Simulation summary

HSE06 ΔSCF on r2SCAN+rVV10 geometries gives a surface N atom (bonded to H and 2 Si; donating an H bond to N; level with the adsorbate-free surface's top heavy atom) beside reacted Hf(NMe2)4 (split into C6H17HfN3 (on N and Si), H (on N) and C2H6N (on Si)) on bare β-Si3N4(10-10) (coverage 0.76 per nm²) (remark: its lab check passed, but had no case like this; other products may be lower) a N 1s core-level binding energy (CLBE, from the surface's pre-adsorption vacuum level, aligned to one measured peak) of 403.38 eV and a N 1s relative binding energy (substrate line set to zero) of -0.21 eV.